Simulation summary

Task: estimate the r²SCAN result for a Si dangling bond (backed by three Si, a centre of the Pb family) near the interface of SiO₂/Si(001) (model 3) (0.9 Å into the Si from interface 1) (remark: one site in one model; shallow levels aren't counted).
Answer: thermodynamically stable charge state with the Fermi level at the Si valence band maximum 0.00 e and thermodynamically stable charge state for EF at the Si CBM -1 e